We ran PBEsol on randomly placed Nb atoms on Al sites in RuAl (Pm-3m) (6.1 per 100 lattice sites, or 12% of the Al sites) and found that its minimum Nb–Nb nearest-neighbor distance is 3.07 Å, its smallest separation between any niobium atom and its nearest aluminum neighbour is 2.92 Å, its smallest separation between any niobium atom and its nearest ruthenium neighbour is 2.57 Å, its minimum Al–Al nearest-neighbor distance is 2.91 Å, its smallest separation between any aluminum atom and its nearest ruthenium neighbour is 2.54 Å and its minimum Ru–Ru nearest-neighbor distance is 2.90 Å. When randomly placed Nb atoms on Ti sites in TiSi2 (Fddd) (11.9 per 100 lattice sites, or 36% of the Ti sites) is calculated with PBEsol, the minimum Nb–Nb nearest-neighbor distance is 3.18 Å, the smallest separation between any niobium atom and its nearest titanium neighbour is 3.18 Å, the smallest separation between any niobium atom and its nearest silicon neighbour is 2.56 Å, the minimum Ti–Ti nearest-neighbor distance is 3.18 Å, the smallest separation between any titanium atom and its nearest silicon neighbour is 2.52 Å and the minimum Si–Si nearest-neighbor distance is 2.49 Å.